Simulation summary

Formula & Theory & Shortest C–Cu bond length between adsorbate and surface [Å] & C-H bond length of the adsorbed species [Å] & Maximum C-C bond length within the adsorbate [Å] \\
\hline
CHCHCCHCH adsorbed on the Cu(111) surface & rev-vdW-DF2 & 1.95 & 1.10 & 1.43 \\